DFT results

Q: What does r²SCAN give for the (111) surface of Zr3Al in Pm-3m (5.1 Å film) (remark: doubtful: it includes the strain energy of another functional's geometry)?
A: The surface energy is 1.79 J/m2.

Task: estimate the PBE result for In4GaBAl2Sb8 in Cm.
Answer: mean distance from Ga to its 4 nearest neighbours 2.737 Å and mean distance from B to its 4 nearest neighbours 2.455 Å

Q: What does PBEsol give for a (110) slab of zinc-blende gallium monoarsenide (film 22.4 angstroms in thickness) (remark: doubtful: it includes the strain energy of another functional's geometry)?
A: The surface energy is 0.68 J/m2.
In experiments on it, the surface energy is 0.86 J/m² (zinc-blende, (110) face).

Task: estimate the PBEsol result for C1 Si3 in No. 115.
Answer: density of states within about 0.4 eV of the Fermi level 0.137 states/eV per atom